1. Sc5Co4Pd [P4/mmm]: BEEF-vdW average DOS within approximately ±0.2 eV of the Fermi level 0.638 states/eV per atom
2. Ba3Au4Cu2 [C2/m, monoclinic], (001) surface, film 8.7 angstroms in thickness: DFT (LDA) (remark: doubtful) average DOS within approximately ±0.2 eV of the Fermi level 0.332 states/eV per atom
3. Hf2TiMoN2 [Amm2], (010) surface, 3.7 Å film: hybrid DFT (HSE06) average DOS within approximately ±0.2 eV of the Fermi level 0.565 states/eV per atom
4. Mg2Pt4Pd2B [I4/mmm], (101) surface, 18.6 Å film: hybrid DFT (HSE06) average DOS within approximately ±0.2 eV of the Fermi level 0.258 states/eV per atom